crystal & space group & case & functional & remark & result \\
\hline
Ca$_{3}$Ta$_{4}$O$_{12}$F$_{2}$ & R-3m & holes & r²SCAN + SOC & - & Seebeck coefficient α for a doping density of 1e+18/cm³ at 900 K 820 uV/K; Seebeck coefficient α for a doping density of 1e+19/cm³ at 900 K 621 uV/K; Seebeck coefficient α for a doping density of 1e+20/cm³ at 900 K 423 uV/K; Seebeck coefficient α for a doping density of 1e+21/cm³ at 900 K 223 uV/K \\
chalcopyrite LiAlTe$_{2}$ & - & - & r²SCAN+rVV10 & - & atomic volume 29.6 Å³ per atom \\
VO(SeO$_{3}$) & P2$_{1}$/c & at 300 kelvin & r²SCAN+U & - & a-axis lattice thermal conductivity of a single 100 nm grain 1.8 W/(m·K); κ$_{L}$ ∥ b (within one 100 nm grain) 3.0 W/(m·K); lattice contribution to the thermal conductivity along c within one grain of size 100 nm 3.5 W/(m·K) \\
LiYGa$_{4}$ & P-6m2 & - & r²SCAN + SOC & The undoped crystal's own electrons and holes change the coefficient by 10 μV/K or more up to 10²⁰ per cm³ at 300 K, up to 10²⁰ at 600 K and up to 10²⁰ at 900 K, and the second set's often at heavier doping and lower temperature too. Those values, of which some even have their sign reversed, hang on the overlap, and on giving electrons and holes the same relaxation time. r2SCAN can close a real gap. HSE06 gives these bands no gap & intrinsic a-axis conductivity per unit relaxation time (σ$_{a}$/τ) at room temperature 69 ×10¹⁸ per Ω m s; intrinsic a-axis conductivity per unit relaxation time (σ$_{a}$/τ) at T = 600 K 72 ×10¹⁸ per Ω m s; intrinsic a-axis conductivity per unit relaxation time (σ$_{a}$/τ) at T = 900 K 79 ×10¹⁸ per Ω m s; relaxation-time-normalized electrical conductivity of the undoped crystal parallel to the c axis at room temperature 56 ×10¹⁸ per Ω m s; relaxation-time-normalized electrical conductivity of the undoped crystal parallel to the c axis at 600 K 57 ×10¹⁸ per Ω m s; relaxation-time-normalized electrical conductivity of the undoped crystal parallel to the c axis at 900 K 60 ×10¹⁸ per Ω m s \\
MgZnO$_{2}$ & P3m1 & holes & r²SCAN + SOC & - & Seebeck coefficient α for a doping density of 1e+18/cm³ at room temperature 722 uV/K; Seebeck coefficient α for a doping density of 1e+19/cm³ at room temperature 524 uV/K; Seebeck coefficient α for a doping density of 1e+20/cm³ at room temperature 328 uV/K; Seebeck coefficient α for a doping density of 1e+21/cm³ at room temperature 152 uV/K \\
YMgScS$_{4}$ & Imma & - & r²SCAN & - & 1D u$_{rms}$(Y) at 0 K 0.041 Å; 1D u$_{rms}$(Mg) at 0 K 0.059 Å; 1D u$_{rms}$(Sc) at 0 K 0.048 Å; 1D u$_{rms}$(S) at 0 K 0.052 Å \\
TiSnO$_{3}$ & P2$_{1}$/m & - & r²SCAN+rVV10 & - & max. phonon frequency 851 cm⁻¹; highest longitudinal-optic mode frequency at the Brillouin zone centre 851 cm⁻¹; phonon band center 337 cm⁻¹; Debye temperature from the mean phonon frequency 646 K; largest phonon band gap 0 cm⁻¹; zero-point energy 62.6 meV per atom \\
AlCrW$_{2}$O$_{8}$ & P2/c & - & r²SCAN+U and HSE06 & - & highest polar LO phonon frequency 841 cm⁻¹ \\
Ca3MgO4 & Cmmm & electrons & HSE06 + SOC & - & maximum PF/τ at room temperature 8.5 ×10¹⁰ W/(m K² s); maximum PF/τ at 600 K 30 ×10¹⁰ W/(m K² s); maximum PF/τ at 900 K 60 ×10¹⁰ W/(m K² s) \\
Ni$_{3}$Sn$_{4}$ & R-3m & - & PBEsol + SOC & - & unscreened plasma frequency 6.1 eV; v$_{F}$,rms 0.83 ×10⁶ m/s; ω$_{log}$ 14 meV; ħω̄_2 16 meV; λ⟨ω²⟩ 62 meV²; phonon energy at 50% of the integrated e-ph coupling strength λ 14 meV \\
Al$_{5}$As$_{3}$S$_{3}$ & Pmm2 & at 600 kelvin & r²SCAN & - & median v$_{g}$ (heat carriers, highest-κ direction) 2.5 km s⁻¹; τ$_{median}$ of heat carriers along the axis of largest κ 21 ps \\
BaMo$_{4}$O$_{8}$(PO$_{4}$)$_{2}$ & I-42m & electrons & HSE06 + SOC & The electrons are so heavy that they may hop rather than move in bands, which the calculation assumes & Seebeck coefficient α for a doping density of 1e+18/cm³ at 600 K -817 uV/K; Seebeck coefficient α for a doping density of 1e+19/cm³ at 600 K -618 uV/K; Seebeck coefficient α for a doping density of 1e+20/cm³ at 600 K -419 uV/K; Seebeck coefficient α for a doping density of 1e+21/cm³ at 600 K -216 uV/K \\
HfSe$_{3}$ & P2$_{1}$/m & - & HSE06 + SOC & - & intrinsic Seebeck coefficient at 600 K -332 uV/K; intrinsic Seebeck coefficient at 900 K -288 uV/K \\
Ta$_{9}$NbO$_{25}$ & I-4 & - & r²SCAN & - & ordinary index of refraction n$_{o}$ (E ⊥ c) 2.181; refractive index n$_{c}$ (E ∥ c) 2.114 \\
CaVTeO$_{6}$ & P-31c & - & r²SCAN & - & mean on-site force constant Φ$_{ii}$ of Ca 97 N/m; mean on-site force constant Φ$_{ii}$ of V 389 N/m; mean on-site force constant Φ$_{ii}$ of Te 714 N/m; mean on-site force constant Φ$_{ii}$ of O 228 N/m \\
Ru$_{3}$IrO$_{8}$ & Immm & at 600 kelvin & r²SCAN & - & median phonon MFP for thermal transport 67 nm; median heat-carrier speed 3.9 km s⁻¹; median τ of heat-carrying phonons 14 ps \\
La3NiInS7 & P63 & at 600 K & r²SCAN & - & median phonon MFP for thermal transport 14 nm; median heat-carrier speed 2.1 km s⁻¹; median τ of heat-carrying phonons 6.9 ps \\
ScAlO$_{3}$ perovskite & - & - & r²SCAN & - & band center of the strongest IR absorption 512 cm⁻¹; band strength A of the most intense IR absorption 688 km/mol; summed IR intensity ΣI_IR 4799 km/mol; highest polar LO phonon frequency 811 cm⁻¹ \\
Ca3Mn2O7 & Cmc21 & - & r²SCAN+U & - & frequency-pressure slope of the highest phonon mode 8.8 cm-1/GPa; Grüneisen constant of the highest-frequency vibration 1.84; lowest mode Grüneisen parameter γ$_{i}$, excluding modes below 50 cm-1 -0.1; bulk modulus B 164 GPa \\
Tb2Se3 & Pnma & - & r²SCAN & - & ion-clamped dielectric constant 8.55; lattice contribution to the static dielectric constant 9.68; index of refraction (n) 2.92; birefringence δ 0.102; below-gap reflectance 0.240; electronic polarizability volume 21.1 Å³ per formula unit \\
AlPS$_{4}$ & I222 & at 300 kelvin & r²SCAN+rVV10 & - & median group velocity of heat-carrying phonons along the direction of lowest thermal conductivity 1.3 km s⁻¹; median lifetime of heat-carrying phonons along the direction of lowest thermal conductivity 4.9 ps \\
SrVO3 & P-1 & - & r²SCAN+U & without LO-TO splitting & ω$_{max}$(Γ) 823 cm⁻¹ \\
Bi$_{4}$SnS$_{7}$ & P-3m1 & - & r²SCAN + SOC & The undoped crystal's own electrons and holes change the coefficient by 10 μV/K or more up to 10¹⁸ per cm³ at 300 K, up to 10²⁰ at 600 K and up to 10²⁰ at 900 K, and the second set's often at heavier doping and lower temperature too. Those values, of which some even have their sign reversed, hang on the gap, and on giving electrons and holes the same relaxation time. r2SCAN usually makes a gap too narrow. HSE06 gives these bands a gap of 0.50 eV & number density of carriers of each sign without doping at room temperature 2.5e+17 cm⁻³; number density of carriers of each sign without doping at 600 K 8.7e+18 cm⁻³; number density of carriers of each sign without doping at 900 K 3.3e+19 cm⁻³ \\
Ca$_{3}$La$_{4}$O$_{9}$ & R3 & holes & HSE06 + SOC & - & Seebeck coefficient α for a doping density of 1e+18/cm³ at 900 K 802 uV/K; Seebeck coefficient α for a doping density of 1e+19/cm³ at 900 K 604 uV/K; Seebeck coefficient α for a doping density of 1e+20/cm³ at 900 K 406 uV/K; Seebeck coefficient α for a doping density of 1e+21/cm³ at 900 K 208 uV/K \\